Computed values

| crystal | space group | case | theory | remark | result |
|---|---|---|---|---|---|
| AlN(0001) with 0.75 F per top-layer Al atom | - | surface Al atom (bonded to F and 3 N; 1.7 Å below the surface's top heavy atom; one of 3 alike) | r2SCAN ΔSCF on r2SCAN+rVV10 geometries | its lab check passed, but had no case like this; the slab has an unscreened polarization field; the slab's own field lowers the top's lines by roughly 0.55 eV against the substrate's | core-level Al 2p3/2 binding-energy shift (relative to the substrate's own line) 0.04 eV; initial-state part of the Al 2p3/2 shift (relative to the substrate's own line) -0.39 eV |
| gas-phase dissociation PF5⁺ (in loosely held pieces) → PF4⁺ + F | - | - | ωB97M-V//ωB97X-D3(BJ) | not checked against measurements | dissociation energy at 0 K 0.11 eV |
| gas-phase dissociative electron attachment e⁻ + SiH3(dmae) → SiH2(dmae)⁻ + H | - | dmae: 2-dimethylaminoethoxo | B2GP-PLYP-D3(BJ)//ωB97X-D3(BJ) | not checked against measurements | thermochemical threshold energy at 0 K 2.72 eV |
| Nb on Mo's site in free-standing monolayer MoS2 (2H) under 2% biaxial compression | - | - | rev-vdW-DF2 | - | most stable charge with Fermi level in mid gap -1 e |
| monoclinic hafnium dioxide | P21/c | Ru interstitial, charge +2, spin 1, about Ci symmetry, nucleus: Hf with 7 O at 2.04 to 2.21 Å, 2.97 Å from the atom with the most spin, mean of 2 alike | r2SCAN on HSE06 geometries | hardly checked against measurements for such a metal; the ground state is unsure; the isotropic part lacks core polarization | isotropic ¹⁷⁷Hf hyperfine coupling a 3.83 MHz; axial ¹⁷⁷Hf hyperfine coupling b (A∥ = a + 2b) -0.18 MHz |
| hexagonal lanthanum(III) oxide | P-3m1 | vacancy on the O sublattice, charge -1, spin 1/2, on the O site with 6 La at a mean 2.73 Å, about C3v symmetry, nucleus: La with 7 O at 2.37 to 2.82 Å, with the most spin, mean of 3 alike | PBEsol on HSE06 geometries | hardly checked against measurements for such a metal; this charge is never the stable one; the defect's images may have set the spin's place; the orbital term is left out, and may be large; the isotropic part lacks core polarization | isotropic ¹³⁹La hyperfine coupling a 1.51 MHz; axial ¹³⁹La hyperfine coupling b (A∥ = a + 2b) 4.86 MHz |
| amorphous indium-gallium oxide (2:1 In:Ga) | - | In atom (bonded to 6 O at 2.11 to 2.34 Å), defect-free, quenched sample 1 | HSE06 on r2SCAN geometries | such values missed their lab check, which had only other elements; a learned potential made the glass | quadrupole coupling C_Q of ¹¹⁵In -97 MHz |
| a-InGaZnO4 cooled at a rate of 3 × 10¹² K/s | - | O atom (neighbours Ga at 1.82 Å (which has 4 O), Ga at 1.89 Å (4 O), In at 2.24 Å (6 O); 1.53 Å from the defect) at an O vacancy (charge +2; the missing O was bonded to 2 Ga and 1 Zn; nearest metals Ga at 1.9 Å, Ga at 2.0 Å, Zn at 2.7 Å, Zn at 2.8 Å and Zn at 3.2 Å) | HSE06 ΔSCF on r2SCAN geometries | not checked against measurements; a learned potential made the glass; without the cell's charged background, about 0.2 eV higher per unit of positive charge | core-level O 1s binding-energy shift (relative to its element's mean in the defect-free film) 0.64 eV |
| bare Mo(110) surface | - | Mo atom (in ClMoO; bonded to O and Cl, and to 3 Mo of the surface) of reacted MoOCl4 (split into ClMoO (on Mo) and 3 × Cl (on Mo)), coverage 0.89 per nm² | r2SCAN on r2SCAN+rVV10 geometries | other products may be lower | Bader charge of Mo (ground state) 0.57 e; Bader charge of Mo (with the core hole, counting its charge) 0.24 e; adsorbate's gain of Bader electrons with the core hole (which overstates the charge transfer) 1.26 |
| Si(001)-(2×1):H | - | reaction SiH4(g) + H* → SiH3* + H2(g) (exchange with a surface group; the molecule's Si atom gives one of its own H atoms to the leaving group, and takes the surface's) at a surface Si atom, 2.36 nm² cell | r2SCAN+rVV10 | not checked against measurements | activation barrier (from the adsorbed state) 2.40 eV; transition-state energy (relative to the separated reactants) 2.21 eV; reverse barrier (from the adsorbed products) 2.40 eV; overall barrier (largest rise from any state to a later one, desorption included) 2.40 eV |
| Si segregated at the Σ3 (112)[1-10] symmetric tilt grain boundary in fcc Rh | - | one solute atom per 0.71 nm² | RPBE | only its sign in r2SCAN was checked against measurements | Rice-Wang change in the work of separation per solute atom (negative if embrittling) (solute at its most stable site on either fracture surface) -0.33 eV |
| bare W(110) surface versus an amorphous Si3N4 surface with 4.3 NH2 per nm² and 4.3 NH per nm² | - | initial uptake of Mo(CO)6 after the inhibitor trimethylamine (100 Pa; a layer with a one-molecule gap in each cell wherever it stays), precursor at 10 Pa | transition-state theory on r2SCAN+rVV10 (no better than guessing on published processes) | this method missed its lab check on sticking probabilities; first steps on ideal surfaces, not a film's selectivity; one patch of a glass that a learned potential made; the slab has a lower form; this approach missed its lab check on selectivity; uptake on W(110) may be too high | log10 of the uptake rate on W(110) over that on Si3N4 (150 °C) 11.8; log10 of the uptake rate on W(110) over that on Si3N4 (250 °C) 10.3; log10 of the uptake rate on W(110) over that on Si3N4 (350 °C) 9.3 |
| pristine W(110) | - | reaction HfCp(OMe)3 → Hf(C5H5)(OMe)2* + OMe* (HfCp(OMe)3 = (cyclopentadienyl)trimethoxohafnium) at a full inhibitor layer of bis(dimethylamino)dimethylsilane (bound by SiMe2(NMe2)2 → SiC4H12N* + C2H6N*; 1.3 per nm²), 1.48 nm² cell, gas at 10 Pa | transition-state theory on r2SCAN+rVV10 | not checked against measurements; a spectator ligand has slipped on or left its metal; an unconfirmed saddle; the inhibitors move aside, over an unknown barrier; with estimated vibrations | log10 of the prefactor of the reaction from the adsorbed state in s⁻¹ (250 °C) 8.2; log10 of the rate constant of the reaction from the adsorbed state in s⁻¹ (250 °C) -10.2 |
| aqueous cleavage of the Si-H bond of Si(OSiH3)(SiH3)(OH)-H (a cluster model of silicon with oxygen) by OH⁻ | - | 3 further explicit waters, etchant at 1 mol/L, an alternative to the lowest path found, associative path | PBE0-D3(BJ)/SMD//B3LYP-D4 | this method missed its lab check | Gibbs energy barrier at 25 °C (largest rise from the reactants or any minimum reached first) 44.9 kJ/mol |
| elemental silver (Ag) | Fm-3m | unsupported (110) film with a thickness of 1.74 nm, made, 12 atomic layers, 300 K, current along [1-10], by projection on atomic spheres | r2SCAN meta-GGA | - | share of the ballistic conductance (layer 1 from the top) 8.0 %; share of the ballistic conductance (layer 2 from the top) 8.2 %; share of the ballistic conductance (layer 3 from the top) 8.4 %; share of the ballistic conductance (layer 4 from the top) 8.3 %; share of the ballistic conductance (layer 5 from the top) 8.5 %; share of the ballistic conductance (layer 6 from the top) 8.5 % |
| Ta(NH3)Cl4* dissociation into TaCl4* + NH3* on the nitrogen-terminated (10-11) surface of ε-TaN | - | - | optB88-vdW//rev-vdW-DF2 | this method puts whole depositions too far uphill | reaction energy (each species adsorbed separately) -0.84 eV |
| process H2O2 + GeCl(OH)3 → HCl + Ge(OH)3(OOH) in the aqueous phase | - | undissociated molecules at 1 mol/L in pure water, no explicit solvent | DLPNO-CCSD(T)/CBS//B3LYP-D4 plus ωB97M-V/SMD solvation | checked against only a few measurements | Gibbs energy of reaction at 25 °C 44.6 kJ/mol |
| reaction Ti(cyclo[CCHCHCHCH])* → Ti* + cyclo[CCHCHCHCH]* on Si-terminated C54-TiSi2(111) precovered with 8.8 Si per nm² | - | 1.36 nm² cell | optB88-vdW//rev-vdW-DF2 | the same calculation in rev-vdW-DF2 missed its lab check on clean surfaces' barriers; the surface itself rearranges; the saddle is mainly another motion than the bond's breaking | activation barrier from the adsorbed reactant 2.79 eV; reverse activation barrier from the separately adsorbed products 0.92 eV; energy of the transition state less that on the clean surface, both relative to the gas -0.05 eV |
| W_Ga with added H near the a-HfO2/a-InGa3Zn2O8 interface | - | 1.5 Å into the amorphous InGa3Zn2O8 from interface 1 | HSE06 hybrid DFT | one site in one model; shallow levels aren't counted; includes a wider rearrangement of the stack | stable charge across the gap of amorphous InGa3Zn2O8 4 e |
| zinc-blende GeSi | F-43m | Cr on Ge's site, ordered model, neutral, 2 unpaired electrons | r2SCAN meta-GGA | - | distance from Cr to Si (the 4 nearest Si) 2.42 Å; stretching force constant between Cr and Si (the 4 nearest Si) 7.2 eV/Å² |
| electron-impact cracking of MoCl4(NH2) gas to MoCl3(NH2)⁺ + Cl + 2e⁻ | - | - | r2SCAN-D4//ωB97X-D3(BJ) | not checked against measurements | thermochemical threshold energy at 0 K 10.53 eV |
| second transition state in the aqueous cleavage of the Si-O bond of Si(CH3)2(OH)-OSiH3 (a cluster model of a low-k organosilicate) by F⁻ | - | 3 further explicit waters, etchant at 1 mol/L, associative path; at this point: Si-O breaks | ωB97M-V/SMD//B3LYP-D4 | - | Si-O Wiberg bond order (bond to the leaving group) 0.22; intrinsic atomic orbital charge on the central Si 1.72 e; intrinsic atomic orbital charge on the leaving O -1.02 e |
| clean ruthenium (0001) surface | - | ordered monolayer of the alkyne C8H6 (R-C≡CH → RCC* + ½ H2, R = phenyl), 3.17 molecules per nm², 1 per cell | optB88-vdW on rev-vdW-DF2 geometries | not checked against measurements; noisy by about 0.05 eV | work function of the uncoated surface 5.32 eV |
| vanadium–xenon neutral-atom pair in isolation | - | lowest electronic state found, relative to the separate atoms | scalar-relativistic MP2 | not checked against measurements | interaction energy (0.9 Å apart) 272.6 eV; interaction energy (1 Å apart) 182.1 eV; interaction energy (1.1 Å apart) 120.8 eV; interaction energy (1.2 Å apart) 81.52 eV; interaction energy (1.3 Å apart) 55.32 eV; interaction energy (1.4 Å apart) 38.06 eV |